| Formula | Space group | Method | HSE06 lowest direct band gap minus fundamental band gap, both including spin–orbit coupling [eV] |
|---|---|---|---|
| Ag2 Hg1 S1 Sn1 Te3 | No. 8 | HSE06 with spin-orbit coupling | 0.02 |